Simulation summary

Compound; Space group; Case; Theory; Remark; Result
Pd4Ag5; Immm; -3% biaxial strain in the (100) plane; GGA-PBEsol; -; "electronic density of states near the Fermi level (within about 0.2 eV) 0.425 states/eV per atom; strain energy 21.64 meV per atom; direction-averaged in-plane stress σ_ip (positive for tension) -7.514 GPa"
In2NbVO8; P2; -; CHGNet 0.3.0 (machine-learned potential); -; "G_H 28.57 GPa; Young's modulus E in the Hill approximation 79.58 GPa; polycrystalline Poisson's ratio ν (Hill average) 0.393; polycrystalline P-wave velocity 5.306 km s⁻¹; polycrystalline shear wave velocity 2.232 km s⁻¹; elastic-constant Debye temperature T_D 327.3 K"
Zn2SnSiSb4; I-4; -; PET-OMAD-S (machine-learned potential); -; heat of formation 0.02 eV per atom
Gd2MoO2; I4/mmm; -; r²SCAN; -; "electronic density of states near the Fermi level (within about 0.2 eV) 0.124 states/eV per atom; near-E_F spin polarization -47.32 %; largest single-site spin moment (m_max) 6.783 Bohr magnetons"
ferberite (FeWO4); P2/c; -; WC; -; computed E_gap 0.00 eV
Pd5Mn2Sb; I4/mmm; -; GGA-PBEsol; "not the ground state; without LO-TO splitting"; highest-frequency Γ mode without LO–TO splitting 251 cm⁻¹
Ga3Al4P6As; R3m; -; r²SCAN; -; heat of formation -0.64 eV per atom
Sr2Cu2ZrSe5; C2/m; +3% uniaxial strain along [010]; r²SCAN; -; "longest Cu–neighbour distance in the first coordination sphere 2.456 Å; avg. transverse strain ε_T -0.764 %"
CdSiN2; I-42d; -; HSE; -; conduction-band effective mass 0.33 m_e
Gd2CN2O2; P-3m1; +1.6% biaxial strain in the (0001) plane; SevenNet-l3i5 (machine-learned potential); -; cell volume per atom 15.1 Å3/atom
Hf6CN2; P-31m; -; HSE; -; electronic density of states near the Fermi level (within about 0.2 eV) 0.587 states/eV per atom
Cd5Zn3S7Te; Cm; -; GGA-PBEsol; -; conduction-band effective mass 0.12 m_e
Mn4CoPtNi4; P4/m; -; GGA-PBEsol; not the ground state; "density ρ 10.10 g/cm³; ⟨d_NN⟩ 2.446 Å; a-axis lattice constant 5.740 Å; c-axis length 3.535 Å; average nearest-neighbor distance at the 8-coordinate Co site 2.465 Å"
TaPt2S3Se3; Cm; +1.2% biaxial strain in the (100) plane; r²SCAN+D3(BJ); -; cell volume per atom 20.8 Å3/atom
Sn2GePb; I-42d; +1.5% uniaxial strain along [001]; r²SCAN; -; avg. transverse strain ε_T -0.490 %
Au5Cu3; I4mm; -; HSE03; -; cell volume per atom 15.6 Å3/atom
Mn6S4SeTe; Cm; +0.5% uniaxial strain along [001]; HSE; not the ground state; cell volume per atom 25.0 Å3/atom
Fe9Al2Ge; P-3m1; -; MACE-MPA-0 (machine-learned potential); -; "G_H 54.99 GPa; Young's modulus E in the Hill approximation 148.7 GPa; elastic constant C11 293.6 GPa; elastic constant C12 121.7 GPa; elastic constant C13 87.26 GPa; elastic constant C33 328.4 GPa"
In4Ga3As6Sb; R3m; -; SevenNet-l3i5 (machine-learned potential); without LO-TO splitting; highest-frequency Γ mode without LO–TO splitting 230 cm⁻¹
YbCuIn5; P4/mmm; -; MACE-MPA-0 (machine-learned potential); -; wavenumber of the lowest-lying optical phonon at the Brillouin zone centre (negative if imaginary) 55.70 cm⁻¹
Ne; Fm-3m; -; rVV10; doubtful: two programs disagree under rVV10; cell volume per atom 18.5 Å3/atom
Ca3Sc3Sn2TaO14; P321; at 12 GPa; HSE; -; conduction-band effective mass 0.57 m_e
CsSrH3; Pm-3m; -; r²SCAN; -; conduction-band effective mass 0.47 m_e
LiSc2OsO6; P21/c; +1.5% biaxial strain in the (001) plane; r²SCAN; -; "a-axis lattice constant 5.125 Å; b-axis length 5.416 Å; c-axis length 9.007 Å; density ρ 5.985 g/cm³; ⟨d_NN⟩ 1.997 Å; minimum distance from Li to its nearest neighbors 1.995 Å"